Calculated properties

[r2SCAN meta-GGA] Co2LuGe2 (I4/mmm, tetragonal), uniaxially strained by +1.5% along [001]: density of states N(E) averaged over approximately EF ± 0.2 eV = 0.421 states/eV per atom, elastic strain energy = 1.693 meV per atom, uniaxial stress (tension positive) = 2.652 GPa
[WC] IrCaGe2 (R-3m, rhombohedral), using the SrIrGe2 cell parameters: density of states N(E) averaged over approximately EF ± 0.2 eV = 0.629 states/eV per atom, Fermi-surface average of vF = 4.038 10⁵ m/s
[DFT (PBEsol)] SnGe (F-43m, cubic), +4.5% (001) biaxial strain: density of states N(E) averaged over approximately EF ± 0.2 eV = 0.095 states/eV per atom, directionally averaged bare plasma frequency = 1.761 eV, Drude ħω_p (ab-plane component) = 1.816 eV, free-carrier plasma energy in the c direction = 1.647 eV, product of resistivity and electron mean free path, averaged over directions = 113.8 10⁻¹⁶ Ω m², ρ0λ within the basal plane = 109.0 10⁻¹⁶ Ω m²
[AM05] MoCr2Nb2Ta (Cmmm, orthorhombic), +2.4% biaxial strain parallel to (010), zero out-of-plane strain: density of states N(E) averaged over approximately EF ± 0.2 eV = 0.863 states/eV per atom